formula  symmetry  case  functional  result  measured
Sn(SeO4)2  C2/c  -  r²SCAN+rVV10  B_0 20 GPa  -
Pr3Mg4Tl4  Immm, orthorhombic  -  r2SCAN  electrical resistivity at 300 K 43 μΩ-cm  -
Co5GaB2  Immm, orthorhombic  -  r2SCAN  maximum atomic magnetic moment μ_max 1.81 Bohr magnetons; spontaneous magnetization 0.89 T; absolute spin polarisation at the Fermi level 35 %; energy gain of the FM state over the most stable alternative spin configuration 11 meV per magnetic atom  -
MgCd2Se2S  Cmc2_1, orthorhombic  -  r2SCAN  electronic part of the relative permittivity (ε_el) 5.26; frequency of the lowest Γ-point optical mode 41 cm-1; highest optical phonon frequency for q → 0 including the nonanalytic term 364 cm-1  -
Na4ZnO3  Cc  -  r²SCAN+U  B_0 52 GPa  -
L12 YAl3  Pm-3m, cubic  (211) facet  r2SCAN  workfunction 3.8 eV  -
AuGeTe  P2_13, cubic  -  r²SCAN+rVV10, from the Fermi surface  directionally averaged Drude plasma energy 3.63 eV  -
FeZrSbO6  P312, trigonal  -  r2SCAN  magnetic moment 0.0 Bohr magnetons per atom  -
cubic perovskite BaNbO3  -  -  r2SCAN  r2SCAN resistivity of a square wire of width 8 nm at room temperature, including any spin-orbit correction 20.6 μΩ-cm; electron Drude lifetime τ_D at room temperature from r2SCAN, with spin–orbit correction if any 22.6 fs; electrical resistivity due to phonon scattering at 77 K in the Ziman approximation, using r2SCAN with any correction for spin-orbit interaction 0.51 μΩ-cm; plasma frequency ω_p (r²SCAN, with any spin-orbit correction) 4.67 eV; d ln ρ_e-ph/dT at room temperature (r2SCAN, SOC-corrected where applicable) 0.504 % per K; maximum-to-minimum directional resistivity ratio from r2SCAN with any spin-orbit coupling correction 1.00  -
MgRu4Si3  P4/mmm  -  r2SCAN  cell volume per atom 13 Å^3/atom  -
hcp Tm  P63/mmc  -  r²SCAN+rVV10  crystallographic density D_x 9.27 g/cm3; total DOS at the Fermi energy 0.85 per eV per atom  density = 9.321 g/cm³ (293 K, printed as relative density)
Mn8Ir  I4/mmm, tetragonal  -  r2SCAN  B_0 89 GPa  -
sulvanite Cu3VS4  P-43m  -  r2SCAN  electronic part of the relative permittivity at the r²SCAN level 6.84  -
NdPd3Se4  Pm-3n  -  r2SCAN  modulus of rigidity 26 GPa; E-modulus 70 GPa  -
Cd3TeSe2  Fdd2  -  r²SCAN+rVV10  B_0 50 GPa  -
Ca7Tl3N2  Cmmm, orthorhombic  -  r2SCAN  magnetic moment 0.0 Bohr magnetons per atom  -
Zr4AsTe5  P3m1  -  r²SCAN+rVV10  modulus of rigidity 25 GPa; E-modulus 62 GPa  -
Ca7Bi3O2  I4/mmm, tetragonal  -  r²SCAN, intrinsic part, bands filled at 300 K  r2SCAN SHC -42 ħ/e S/cm; σ_SH (r2SCAN, spin ∥ spin current) 47 ħ/e S/cm  -
α-Bi2O3  -  (010) facet  r2SCAN  valence band maximum below the vacuum level 5.2 eV  -
Ge5Te6  Pm, monoclinic  -  HSE06+D3  cell volume per atom 29 Å^3/atom  -
V2As24O41  P222, orthorhombic  -  HSE06  theoretical band gap in the presence of spin-orbit coupling 3.26 eV  -
AlS  R3m, rhombohedral  temperature: 300  HSE06+D3  maximum directional lattice thermal conductivity κ_lat at room temperature (BTE with HSE06 force constants) 56.26 W/m·K; directionally averaged lattice thermal conductivity κ_L of the isotopically pure crystal at room temperature from the HSE06 phonon BTE 39.66 W/m·K; 4ph share of the total scattering rate of heat-carrying phonons at room temperature (HSE06 phonon BTE) 10.5 %; cutoff MFP giving half of the total lattice thermal conductivity at room temperature by the BTE with the HSE06 hybrid functional 104.4 nm; lattice contribution to the a-axis thermal conductivity at room temperature (HSE06 + BTE) 56.26 W/m·K; lattice contribution to the thermal conductivity along b at room temperature (Boltzmann transport, HSE06 hybrid functional) 56.26 W/m·K  -
Fe5Co24  I-43m  -  r2SCAN  modulus of rigidity 71 GPa; E-modulus 191 GPa  -
BiAuO2  P21/m  -  r2SCAN  B_0 62 GPa  -